Within ωB97X-D3(BJ), the transition state of the gas-phase oxidative addition Cu(acac) + CH3OH → CuH(CH3O)(acac) (singlet path; acac: acetylacetonate) is found to have a r(O–H) for the bond being broken of 1.94 Å, a Mayer bond order of the breaking O–H bond of 0.11, a r(Cu–O) for the bond being formed of 1.78 Å, a Mayer bond order between the bond-forming Cu and O atoms of 0.92, a r(Cu–H) for the bond being formed of 1.41 Å and a Mayer bond order between the bond-forming Cu and H atoms of 0.77.